Simulation summary

With r2SCAN meta-GGA, we obtain for LiHfIrAu (F-43m) a ρ of 14.72 g/cm^3, a cohesion energy of 5.21 eV atom⁻¹ and a total DOS at the Fermi energy of 0.46 per eV per atom.

Calculations on Ni₂V₂O₇ (P-31m) with r2SCAN+rVV10 yield a magnetization M of 0.00 μB/atom.